Q: What does the Boltzmann equation for a metal (r2SCAN, scaled by Ziman's formula, with PBEsol's spin-orbit correction) give for ThSbTe in P4/nmm?
A: The ρ_ph(77 K) from Ziman's formula (r2SCAN, with any SOC correction) is 6.61 μΩ cm.

Task: estimate the the Boltzmann equation for a metal (r2SCAN, scaled by Ziman's formula, with PBEsol's spin-orbit correction) result for Zr2BSb in P63/mmc (spin-orbit: if heavy).
Answer: ρ_ph(77 K) from Ziman's formula (r2SCAN, with any SOC correction) 3.91 μΩ cm

Task: estimate the the Boltzmann equation for a metal (r2SCAN, scaled by Ziman's formula, with PBEsol's spin-orbit correction) result for ZrIrSi in Pnma.
Answer: ρ_ph(77 K) from Ziman's formula (r2SCAN, with any SOC correction) 17.32 μΩ cm

Task: estimate the the Boltzmann equation for a metal (r2SCAN, scaled by Ziman's formula, with PBEsol's spin-orbit correction) result for Ta4AlC3 MAX phase.
Answer: ρ_ph(77 K) from Ziman's formula (r2SCAN, with any SOC correction) 7.36 μΩ cm

Task: estimate the the Boltzmann equation for a metal (r2SCAN, scaled by Ziman's formula, with PBEsol's spin-orbit correction) result for Ta3Zn3N in Fd-3m.
Answer: ρ_ph(77 K) from Ziman's formula (r2SCAN, with any SOC correction) 56.77 μΩ cm

Task: estimate the the Boltzmann equation for a metal (r2SCAN, scaled by Ziman's formula, with PBEsol's spin-orbit correction) result for HfNb2C3 in I4/mmm (spin-orbit: if heavy).
Answer: ρ_ph(77 K) from Ziman's formula (r2SCAN, with any SOC correction) 4.05 μΩ cm

Task: estimate the the Boltzmann equation for a metal (r2SCAN, scaled by Ziman's formula, with PBEsol's spin-orbit correction) result for Ba2Pt in R-3m.
Answer: ρ_ph(77 K) from Ziman's formula (r2SCAN, with any SOC correction) 6.04 μΩ cm

Task: estimate the the Boltzmann equation for a metal (r2SCAN, scaled by Ziman's formula, with PBEsol's spin-orbit correction) result for TaIr8 in I4/mmm.
Answer: ρ_ph(77 K) from Ziman's formula (r2SCAN, with any SOC correction) 3.72 μΩ cm

Q: What does the Boltzmann equation for a metal (r2SCAN, scaled by Ziman's formula, with PBEsol's spin-orbit correction) give for HfTaN in P3m1 (spin-orbit: if heavy)?
A: The ρ_ph(77 K) from Ziman's formula (r2SCAN, with any SOC correction) is 2.58 μΩ cm.

Task: estimate the the Boltzmann equation for a metal (r2SCAN, scaled by Ziman's formula, with PBEsol's spin-orbit correction) result for PtTe2 in P-3m1.
Answer: ρ_ph(77 K) from Ziman's formula (r2SCAN, with any SOC correction) 7.27 μΩ cm

Task: estimate the the Boltzmann equation for a metal (r2SCAN, scaled by Ziman's formula, with PBEsol's spin-orbit correction) result for Ta3W in Immm.
Answer: ρ_ph(77 K) from Ziman's formula (r2SCAN, with any SOC correction) 2.21 μΩ cm

Task: estimate the the Boltzmann equation for a metal (r2SCAN, scaled by Ziman's formula, with PBEsol's spin-orbit correction) result for Sr2PtGa in R3m.
Answer: ρ_ph(77 K) from Ziman's formula (r2SCAN, with any SOC correction) 5.77 μΩ cm